DFT results

r2SCAN run on gallium aluminum phosphide Ga2AlP3 (space group P3m1), (11-22) face finished: surface energy γ = 1.18 J/m²
r2SCAN run on barium hafnium oxide BaHf15O31 (space group P1), (011) face (remark: may be polar) finished: surface energy γ = 1.15 J/m²
r²SCAN+rVV10 run on (10-10) Ni8In3GaTaTe8 surface (space group P63/mmc), nonmagnetic calculation finished: surface energy γ = 0.79 J/m²
r²SCAN+rVV10 run on BaAg2SiSe3S (space group Cm), (010) surface finished: surface energy γ = 0.63 J/m²
r2SCAN run on Cu2Au5In (space group I4/mmm), (112) surface finished: surface energy γ = 0.94 J/m²
r2SCAN run on Lu-Ru-Al compound Lu2RuAl (space group P4/mmm), (102) face finished: surface energy γ = 1.56 J/m²
r²SCAN+rVV10 run on YGeS (space group P4/nmm), (102) surface finished: surface energy γ = 0.77 J/m²
r²SCAN+rVV10 run on (210) elpasolite Cs2NaInCl6 surface finished: surface energy γ = 0.34 J/m²
r2SCAN run on Th-Ag-In compound Th5AgIn2 (space group I4/mcm), (301) face finished: surface energy γ = 1.06 J/m²
r2SCAN run on aluminum niobium rhenium oxide AlNbReO6 (space group Cmmm), (110) face (remark: may be polar) finished: surface energy γ = 1.59 J/m²
r²SCAN+rVV10 run on (110) Sr3P2O surface (space group P4/mbm) finished: surface energy γ = 0.90 J/m²
r2SCAN run on copper vanadium sulfide CuV4S8 (space group F-43m), (100) face finished: surface energy γ = 0.35 J/m²
r²SCAN+rVV10 run on (031) Cs12Ag5BiCuV5Te24 surface (space group F222) finished: surface energy γ = 0.21 J/m²
r2SCAN run on (201) Ni2Pt9CuZn3Al surface (space group P4/mmm) finished: surface energy γ = 1.84 J/m²
r2SCAN run on CuZnPS4 (space group I-4), (101) surface finished: surface energy γ = 0.35 J/m²
r2SCAN run on palladium boride Pd5B2 (space group C2/c), (310) face finished: surface energy γ = 1.62 J/m²